Simulation summary

Compound  Symmetry  System  Method  Result
HfTa5C6  P4/mmm, tetragonal  -  r2SCAN+SOC  D(E) averaged from about 0.4 eV below to about 0.4 eV above EF 0.282 states/eV per atom
HgSnBi2  Fm-3m  -  DFT-PBEsol  D(E) averaged from about 0.4 eV below to about 0.4 eV above EF 0.629 states/eV per atom
La2Cu4Zn3Ga  P-4m2, tetragonal  -  DFT (r2SCAN)  D(E) averaged from about 0.4 eV below to about 0.4 eV above EF 0.620 states/eV per atom
MgTb  Pm-3m  Mn substituting for Mg, 12.5% Mn  DFT-PBEsol  D(E) averaged from about 0.4 eV below to about 0.4 eV above EF 3.842 states/eV per atom; spin polarization near the Fermi level -74.62 %; total spin magnetic moment of the cell 51.55 Bohr magnetons; max. atomic spin moment ms 5.885 Bohr magnetons